Computed values

According to r²SCAN, Sc$_5$GeS$_4$ in No. 87 has an elastic modulus c$_{11}$ of 207 GPa, an elastic modulus c$_{12}$ of 51.8 GPa, an elastic modulus c$_{13}$ of 32.8 GPa, an elastic modulus c$_{33}$ of 238 GPa, an elastic modulus c$_{44}$ of 47.1 GPa and an elastic modulus c$_{66}$ of 63.8 GPa. According to r²SCAN, PaLi$_3$Se$_4$ in No. 13 has an elastic modulus c$_{11}$ of 56.7 GPa, an elastic modulus c$_{12}$ of 21.4 GPa, an elastic modulus c$_{13}$ of 22.1 GPa, an elastic modulus c$_{22}$ of 57.7 GPa, an elastic modulus c$_{23}$ of 20.6 GPa and an elastic modulus c$_{33}$ of 70.8 GPa. At the r²SCAN level, Mn$_2$NiS$_4$ in No. 227 shows an elastic modulus c$_{11}$ of 120 GPa, an elastic modulus c$_{12}$ of 55.7 GPa and an elastic modulus c$_{44}$ of 46.1 GPa. At the r2SCAN+rVV10 level, ZnIn2Te3Se in P1 shows an elastic modulus c$_{45}$ of 0.2 GPa, an elastic modulus c$_{46}$ of 0.1 GPa and an elastic modulus c$_{56}$ of 0.0 GPa.